DFT results

1. Nb1 Si2 (P6222, No. 180), Al diffusion via vacancies, on Si's site, paired with a vacancy of Si: DFT-r2SCAN (remark: this method missed its lab check) extrinsic diffusion activation energy (fixed vacancy concentration) 0.86 eV